Calculated properties

Q: What does r²SCAN give for K2Na2PoS in P4/nmm?
A: The formation energy is -1.16 eV/atom.